* the reaction WO(OH)Cl2* → WO2Cl2* + H* on Si-terminated tetragonal WSi2(112): r2SCAN+rVV10//rev-vdW-DF2 (remark: this method puts whole depositions too far uphill; the surface itself rearranges) reaction energy (each species adsorbed separately) -0.99 eV
* reaction Ru(CH3)Cp(CO)* → Ru(CH3)(CO)* + (Cp)* on Ru(0001): rev-vdW-DF2 (remark: this method puts whole depositions too far uphill) reaction energy (each species adsorbed separately) -0.67 eV
* methylated amorphous SiO₂ with 2.8 Si-CH₃/nm² and 1.4 OH/nm² (model of SiOCH), reaction phenol → OPh* + H* (by O-H scission, opening one of the surface's Si-O bonds), slab cell with a surface area of 1.45 nm²: ωB97M-V//r2SCAN+rVV10 (remark: not checked against measurements; one patch of a glass that a learned potential made; the slab may have a lower form) reaction energy (from the separated reactants to the adsorbed products) -0.92 eV
* Al(CH₃)₂BrCl* → Al(CH₃)₂Cl* + Br* on Al/Sc-terminated Al₃Sc(111): r2SCAN+rVV10//rev-vdW-DF2 (remark: this method puts whole depositions too far uphill) reaction energy (each species adsorbed separately) -0.46 eV
* CH₂CF₂* → CHCF₂* + H* on Ir(111): optB88-vdW//rev-vdW-DF2 (remark: not checked against measurements) reaction energy (each species adsorbed separately) -0.06 eV
* breakup of surface-bound CH₃NH into surface-bound CH₃N and H fragments on (021)-oriented, Si-terminated C49 TiSi₂ (crystal axes chosen so that a < c < b): rev-vdW-DF2 (remark: not checked against measurements) reaction energy (each species adsorbed separately) 0.05 eV
* SiHCH₃* → SiCH₃* + H* on the Si-terminated (101̄1) surface of hexagonal MoSi₂: optB88-vdW//rev-vdW-DF2 (remark: not checked against measurements) reaction energy (each species adsorbed separately) -0.51 eV
* formation of surface-bound C₆H₆ and H from adsorbed cyclo[CH₂CHCHCHCHCH] on W(110): optB88-vdW//rev-vdW-DF2 (remark: not checked against measurements) reaction energy (each species adsorbed separately) -0.87 eV
* amorphous InGaZnO4, reaction Ga-O + HF → Ga-F + H-O of one molecule with one Ga-O bond, at one 2 Å bond picked for a low transition state, with the attacked Ga bonded to 5 O, and the leaving O to 2 Ga and 2 In at angles of 93°, 100° and 121° to the bond: r2SCAN+rVV10 (remark: this method missed its lab check on reaction energies; a learned potential made the glass; other bonds change too; the search is unsure in glasses with a metal; the molecule splits at another bond first; the attacked bond doesn't fully break) reaction energy (from the free gas and the empty glass, negative if favourable) -1.11 eV
* reaction ZrI4* + Si* → ZrI3* + SiI* on Si-terminated ZrSi2(021) (axes c < a < b): optB88-vdW//rev-vdW-DF2 (remark: this method puts whole depositions too far uphill) reaction energy (each species adsorbed separately) -0.24 eV
* CH₂C(O)CHC* → CHC(O)CHC* + H* on Mo(110): optB88-vdW//rev-vdW-DF2 (remark: not checked against measurements) reaction energy (each species adsorbed separately) 0.05 eV
* SiOCN glass (H atomic fraction 11%, model stoichiometry Si₄₀O₄₀N₁₈C₁₀H₁₄), reaction Si-O + H2 → Si-H + H-O of one molecule with one Si-O bond, lowest of all such bonds tested: PBE0-D3(BJ) on r2SCAN+rVV10 geometries (remark: the same calculation in r2SCAN+rVV10 missed its lab check on reaction energies; the glass is a bond-switching model) reaction energy (from the free gas and the empty glass, negative if favourable) -0.18 eV
* MoO₂I₂(ads) → MoOI₂(ads) + O(ads) on Si-terminated Mo₅Si₃(110): r2SCAN+rVV10//rev-vdW-DF2 (remark: this method puts whole depositions too far uphill) reaction energy (each species adsorbed separately) -1.23 eV
* phosphosilicate glass (P/Si molar ratio 0.125, simulated as Si₃₂P₄O₇₄), reaction Si-O + H2 → Si-H + H-O of one molecule with one Si-O bond, representative scissile bond of 1.62 Å, attacked Si center 4-fold coordinated by O, departing O 2-fold by Si with a bond angle of 148°: rev-vdW-DF2 on r2SCAN+rVV10 geometries (remark: the same calculation in r2SCAN+rVV10 missed its lab check on reaction energies; the glass is a bond-switching model) reaction energy (from the free gas and the empty glass, negative if favourable) 1.37 eV
* amorphous Al₂O₃ with 7.2 OH/nm², reaction PH3 → PH2* + H* (with the H going to the surface's O), slab cell with a surface area of 1.11 nm²: optB88-vdW//r2SCAN+rVV10 (remark: not checked against measurements; one patch of a glass that a learned potential made; other bonds change too; the slab has a lower form) reaction energy (from the separated reactants to the adsorbed products) 0.09 eV
* Al(C2H5)Cl2* → AlCl2* + C2H5* on Al/Ir-terminated IrAl(110): RPBE//rev-vdW-DF2 (remark: this method puts whole depositions too far uphill) reaction energy (each species adsorbed separately) -0.29 eV
* CH₃C(CH₃)NH* → CH₃C(CH₃)N* + H* on N/Ti-terminated TiN(100): r2SCAN+rVV10//rev-vdW-DF2 (remark: not checked against measurements) reaction energy (each species adsorbed separately) 0.53 eV
* Si(001) 2×1 surface without co-adsorbates, reaction BCl* → B* + Cl* (decomposition of an adsorbed fragment; the group's Cl moves to a surface Si atom that is bonded to its site) bridging neighbouring atoms of two dimers in one row (Si and Si), lateral cell area of 2.36 nm²: rev-vdW-DF2//r2SCAN+rVV10 (remark: not checked against measurements; a state with two lone dangling bonds may have a lower, spin-polarized form; the surface rearranged as it relaxed) reaction energy 0.02 eV
* the reaction Nb(CH3O)* + H* → Nb* + CH3OH* on Si-terminated NbSi2(10-12): r2SCAN+rVV10//rev-vdW-DF2 (remark: this method puts whole depositions too far uphill; the surface itself rearranges) reaction energy (each species adsorbed separately) 1.70 eV
* bare Cu(111), reaction nPrCOOH → C4H7O2* + H* (by C-H scission; nPrCOOH = butanoic acid), 0.88 nm² cell: RPBE//r2SCAN+rVV10 (remark: not checked against measurements) reaction energy (from the separated reactants to the adsorbed products, with the surface annealed) 1.48 eV
* amorphous Si₃N₄ with 4.3×10¹⁴ cm⁻² NH₂ and 4.3×10¹⁴ cm⁻² NH, reaction C5H7O2* + H* → Hacac at a full inhibitor layer of acetylacetone (enol) (bound by Hacac + NH2* → C5H7O2* + NH3; 3.4 per nm²), slab cell with a surface area of 1.16 nm²: optB88-vdW//r2SCAN+rVV10 (remark: r2SCAN+rVV10 missed its lab check on layers' densities and losses; its edge-sharing tetrahedra may be unusually reactive; one patch of a glass that a learned potential made; the product isn't quite the equation's; the slab has a lower form) reaction energy (to the separated products) 3.75 eV
* amorphous Ta₂O₅ with 4.7 OH/nm², reaction C4H10O3P* + H2O → BuPO3H2 + OH* at a full inhibitor layer of butylphosphonic acid (bound by BuPO3H2 + OH* → PC4H10O3* + H2O; 4.7 per nm²), slab cell with a surface area of 1.27 nm²: HSE06-D3(BJ)//r2SCAN+rVV10 (remark: r2SCAN+rVV10 missed its lab check on layers' densities and losses; one patch of a glass that a learned potential made; the reference surface relaxed to a lower form; the slab has a lower form) reaction energy (from the separated reactants to the adsorbed products) -0.34 eV, reaction energy (from the separated reactants to the separated products) 1.58 eV, desorption energy of the gaseous product 1.92 eV
* the reaction CHNH* → HCN* + H* on Hf/N-terminated HfN(100): RPBE//rev-vdW-DF2 (remark: not checked against measurements; the program warned about an electronic state) reaction energy (each species adsorbed separately) 0.04 eV
* the reaction SiHOC(CH3)(CHC(CH3)(O))* → acac* + SiH* on Si-terminated NiSi2(111), acac: acetylacetonate: rev-vdW-DF2 (remark: not checked against measurements) reaction energy (each species adsorbed separately) 0.69 eV